When In$_{2}$GeS in I$\bar{4}$2d, #122 is calculated with PET-OMAD-S (machine-learned potential), the shear modulus (Hill average) is 18.66 GPa, the Young's modulus (Hill average) is 49.48 GPa, the elastic constant C11 is 60.85 GPa, the elastic constant C12 is 41.02 GPa, the elastic constant C13 is 39.08 GPa and the elastic constant C33 is 66.16 GPa.